We ran r2SCAN+rVV10 on monoclinic (P21/c) Hf0.5Zr0.5O2 with Sc on 6.25% of cation sites and H on 3.12% of anion sites (zero external stress, random alloy modelled by one Hf15Zr15Sc2O62H2 SQS) and found that its average Born effective charge of Sc is 3.90 e, its average Born effective charge of Hf is 5.15 e, its average Born effective charge of Zr is 5.22 e, its average Born effective charge of O is -2.60 e and its average Born effective charge of H is -0.91 e.